IrRh5Sn8 in P-1; r2SCAN; energy of formation -0.4 eV per atom
monoclinic CoZr$_{2}$Ge (001) surface in P2$_{1}$/m, 6.9 Å film; PBEsol; work function 3.1 eV
TaSe2H in R3m, sheet, 2 layers; HSE06+D3; electron affinity 3.5 eV
SnGe2Si9 in Cm, Bi substituting for Sn, 1 in 4; HSE06; theoretical gap between filled and empty levels 0.000 eV
hexagonal GaCuNb$_{4}$C$_{2}$ (11$\bar{2}$0) surface in P$\bar{6}$m2, 7.8 Å film; PBEsol; density of states within about 0.2 eV of the Fermi level 0.645 states/eV per atom
chalcopyrite AgAlSe2 in I-42d, Ti substituting for Al, 1 in 10; r2SCAN+rVV10; substitution energy 0.1 eV
SbAgSe2 in R-3m; r2SCAN; volume 24 Å³ per atom
tetragonal PdTa in P4/nmm, Bi$_{\mathrm{Pd}}$ defect, 1 in 16; BEEF-vdW (remark: doubtful: it includes the strain energy of another functional's geometry); substitution energy 2.3 eV